Computed values

Q: What does r2SCAN+rVV10 give for Cs2TeS3 (P21/c)?
A: The V/N is 36 Å³/atom.

Task: estimate the r2SCAN+rVV10 result for Ba2MgSe3 (Pnma).
Answer: K/μ 1.75, vl 3.88 km s⁻¹, shear wave velocity 2.21 km s⁻¹, mean sound velocity vm 2.45 km s⁻¹, Debye temperature 234 K and κ_min 0.47 W/m-K

Q: What does r2SCAN+U give for Bi2CuMnO6 (C2)?
A: The conduction-band effective mass along c is 0.74 mₑ and the effective mass of electrons along the crystallographic b axis is 0.90 mₑ.

Task: estimate the r2SCAN+U result for TiNb3(PO4)6 (P1).
Answer: shear modulus 34.4 GPa, tensile modulus 89.2 GPa, Poisson coefficient 0.30, D_calc 3.07 g/cm3, bulk modulus 66.3 GPa and A^U 1.5

Task: estimate the r2SCAN+rVV10 result for Ag2SnSe3 (Fdd2).
Answer: electric field gradient Vzz at Sn -8.71 ×10²¹ V/m² and EFG asymmetry parameter η at the Sn site 0.44

Task: estimate the r2SCAN result for Hf3CuAl3Ge2 (P-62m).
Answer: small-sphere absorption in water over the 400–700 nm range 10 μm²/μm³ and small-sphere absorption in water over the 700–1350 nm range 4.1 μm²/μm³

Q: What does r2SCAN give for CaCuAuGa2 (I-4m2)?
A: The plasma frequency is 6.46 eV, the vF,rms is 8.52 ×10⁵ m/s, the interconnect figure of merit ρλ is 10.4 ×10⁻¹⁶ Ω m², the plasma frequency along the direction where it is lowest is 6.36 eV, the ωp,max is 6.65 eV and the product of resistivity and electron mean free path along the most favourable axis is 10.1 ×10⁻¹⁶ Ω m².

Q: What does r2SCAN+rVV10 give for IrPdBi6 (R-3)?
A: The ε2 at 3 eV excluding the intraband (Drude) term is 13 and the ε2 at 5 eV excluding the intraband (Drude) term is 5.2.

Q: What does r2SCAN+rVV10 give for SiAs2Te4 (R-3m)?
A: The electric field gradient Vzz at Si is 0.40 ×10²¹ V/m², the EFG asymmetry parameter η at the Si site is 0.00, the electric field gradient Vzz at As is 0.91 ×10²¹ V/m², the EFG asymmetry parameter η at the As site is 0.00, the As quadrupolar coupling constant CQ (absolute value) is 6.84 MHz and the frequency of the uppermost As NQR line is 3.42 MHz.

Q: What does r2SCAN+rVV10 give for C14H16CoN6O4S2 (P-1)?
A: The density-of-states mass of conduction electrons is 13 mₑ, the CB effective density of states at 300 K is 1.2e+21 cm⁻³, the energy distance to the next-lowest conduction band with the same spin orientation is 0.49 eV, the energy separation to the opposite-spin conduction band minimum is 0.51 eV, the density of states effective mass of holes is 12 mₑ and the effective density of states for holes at T = 300 K is 1e+21 cm⁻³.

Q: What does r2SCAN+rVV10 give for AuNb2Se4 (P3m1)?
A: The average volume of gold atoms by Bader partitioning is 22.9 Å^3, the average volume of niobium atoms by Bader partitioning is 14.2 Å^3 and the average volume of selenium atoms by Bader partitioning is 24.3 Å^3.

Task: estimate the r2SCAN+rVV10 result for TlHBr (Immm).
Answer: occupied Br 4p band center relative to the valence band maximum -1.66 eV

Q: What does r2SCAN give for Ti2CrPt9 (P4/mmm)?
A: The DOS(EF) (with SOC) is 0.69 per eV per atom and the cohesive energy per atom with spin-orbit coupling (SOC) is 5.65 eV/atom.

Q: What does r2SCAN+rVV10 give for AgCuInGaTe4 (I-4)?
A: The average net Bader charge per Ag atom is 0.12 e, the average net Bader charge per Cu atom is 0.22 e, the average net Bader charge per In atom is 0.81 e, the average net Bader charge per Ga atom is 0.69 e and the average net Bader charge per Te atom is -0.46 e.

Q: What does r2SCAN+rVV10 give for Te (C2/m)?
A: The unscreened plasma energy of the conduction electrons is 2.96 eV, the minimum Drude plasma frequency over polarization directions is 1.83 eV, the position of the lowest plasmon resonance is 5.28 eV, the quasi-static Q_LSPR (−ε1/ε2) at 633 nm is 3.6, the solar absorptance of an opaque sample is 10 % and the visible light transmittance of a 10 nm film is 22 %.

Task: estimate the r2SCAN+rVV10 result for C12H12ClNO2S3 (P-1).
Answer: theoretical smallest direct gap 1.94 eV

Q: What does r2SCAN+U give for SrCaCrF7 (Pnma)?
A: The elastic stiffness constant C11 is 115 GPa, the elastic stiffness constant C12 is 24.8 GPa, the elastic stiffness constant C13 is 46.6 GPa, the elastic stiffness constant C22 is 142 GPa, the elastic stiffness constant C23 is 40.5 GPa and the elastic stiffness constant C33 is 144 GPa.

Task: estimate the r2SCAN+rVV10 shifted to the HSE06 gap result for CsLuCdTe3 (Cmcm).
Answer: a-axis refractive index at 589 nm 2.85, RI at 589 nm (along b) 2.61 and index of refraction along c at a wavelength of 589 nm 2.87

Task: estimate the r2SCAN result for Lu6Cu23 (Fm-3m).
Answer: perceptual lightness L* 82, CIELAB a* (+ red, − green) 2, CIE 1976 b* coordinate 4 and C* value in CIELAB color space 5

Task: estimate the r2SCAN result for VWRuPt (Pmmm).
Answer: N(EF) 0.69 per eV per atom

Q: What does r2SCAN give for La2RhIrIn4 (Amm2)?
A: The K0 is 86 GPa.

Task: estimate the r2SCAN result for CoRuIr2 (P4/mmm).
Answer: magnitude of the Co spin magnetic moment with spin-orbit coupling 1.95 μ_B, magnitude of the Ru spin magnetic moment with spin-orbit coupling 0.30 μ_B, magnitude of the Ir spin magnetic moment with spin-orbit coupling 0.26 μ_B and net spin magnetisation including spin-orbit coupling 2.08 μB per formula unit

Q: What does r2SCAN give for CaSc2Ga4 (Immm)?
A: The V/N is 21 Å³/atom.

Task: estimate the HSE06 result for Sr3InO (P63/mmc).
Answer: largest absolute integrated magnetization in any In atomic sphere 0.30 μ_B